Computed values

* Rb₃MgCo₂F₉ (P4/mmm): PBE+U magnetic moment 0.00 Bohr magnetons per atom
* PdSeS (P21/c), -1% uniaxial strain along [001]: rev-vdW-DF2 cell volume per atom 20.6 Å3/atom